Calculated properties

Crystal & Symmetry & Theory & Result \\
\hline
tetragonal Sn2Ni4Y & I4/mcm & r²SCAN & average Y Bader charge 1.68 e; average Ni Bader charge -0.47 e; average Sn Bader charge 0.10 e \\
triclinic YbPSe4 & P-1 & r2SCAN+rVV10 & average Yb Bader charge 1.75 e; average P Bader charge 0.50 e; average Se Bader charge -0.56 e \\
tetragonal AgCuBa & I-4m2 & r²SCAN & average Ba Bader charge 1.24 e; average Cu Bader charge -0.52 e; average Ag Bader charge -0.72 e \\
Pr2SbO5F & P21/c & r²SCAN & average Pr Bader charge 2.29 e; average Sb Bader charge 3.03 e; average O Bader charge -1.36 e; average F Bader charge -0.84 e \\
monoclinic Sn2Sr3As4 & P2_1/c & r2SCAN+rVV10 & average Sr Bader charge 1.45 e; average Sn Bader charge 0.54 e; average As Bader charge -1.36 e \\
CH4Co2O7P2 & C2/c & r2SCAN+rVV10 & average Co Bader charge 1.45 e; average H Bader charge 0.36 e; average C Bader charge -1.34 e; average P Bader charge 3.68 e; average O Bader charge -1.48 e \\
NaAg2SbCl6 & R3 & r2SCAN+rVV10 & average Na Bader charge 0.89 e; average Ag Bader charge 0.62 e; average Sb Bader charge 1.71 e; average Cl Bader charge -0.64 e \\
Sc2Hf3Al & Cmmm & r²SCAN & average Sc Bader charge 1.18 e; average Hf Bader charge -0.34 e; average Al Bader charge -1.34 e \\
orthorhombic GaIr2MgSr2 & Ibam & r²SCAN & average Sr Bader charge 1.28 e; average Mg Bader charge 1.51 e; average Ir Bader charge -2.25 e; average Ga Bader charge 0.42 e \\
hexagonal Y4TeSe3 & P6_3/mmc & r2SCAN+rVV10 & average Y Bader charge 1.65 e; average Te Bader charge -1.49 e; average Se Bader charge -1.71 e \\
hexagonal AlLuO3 & P6_3/mmc & r²SCAN & average Lu Bader charge 2.21 e; average Al Bader charge 2.57 e; average O Bader charge -1.59 e \\
SrAg3Ge2 & C2/m & r²SCAN & average Sr Bader charge 1.41 e; average Ag Bader charge -0.17 e; average Ge Bader charge -0.45 e \\
rhombohedral BiYO3 & R-3 & r²SCAN & average Y Bader charge 2.22 e; average Bi Bader charge 1.88 e; average O Bader charge -1.37 e \\
orthorhombic Pb2IF3 & Cmcm & r²SCAN & average Pb Bader charge 1.48 e; average I Bader charge -0.67 e; average F Bader charge -0.77 e \\
cubic GaLa3 & Pm-3m & r²SCAN & average La Bader charge 0.55 e; average Ga Bader charge -1.65 e \\
monoclinic Sn6Co4Mn & Cm & r²SCAN & average Mn Bader charge 0.71 e; average Co Bader charge -0.48 e; average Sn Bader charge 0.20 e \\
monoclinic AgKRbF6 & Cm & r²SCAN & average Rb Bader charge 0.92 e; average K Bader charge 0.92 e; average Ag Bader charge 1.77 e; average F Bader charge -0.60 e \\
orthorhombic Mg2BaSe3 & Immm & r2SCAN+rVV10 & average Ba Bader charge 1.49 e; average Mg Bader charge 1.67 e; average Se Bader charge -1.61 e \\
Sr2LaZn6 & P6/mmm & r²SCAN & average Sr Bader charge 1.34 e; average La Bader charge 1.39 e; average Zn Bader charge -0.68 e \\
MnPd3Cu3 & P63/m & r²SCAN & average Mn Bader charge 0.84 e; average Pd Bader charge -0.31 e; average Cu Bader charge 0.03 e \\
rhombohedral Ag2TlCsF6 & R3 & r²SCAN & average Cs Bader charge 0.92 e; average Tl Bader charge 1.89 e; average Ag Bader charge 0.79 e; average F Bader charge -0.73 e \\
monoclinic Gd3Si2S8Br & C2/c & r²SCAN & average Gd Bader charge 2.00 e; average Si Bader charge 2.73 e; average S Bader charge -1.35 e; average Br Bader charge -0.68 e \\
monoclinic PdCdAg2F6 & C2/m & r²SCAN & average Ag Bader charge 0.78 e; average Cd Bader charge 1.50 e; average Pd Bader charge 1.10 e; average F Bader charge -0.69 e \\
orthorhombic Ga2Ta & Cmcm & r²SCAN & average Ta Bader charge 0.77 e; average Ga Bader charge -0.38 e \\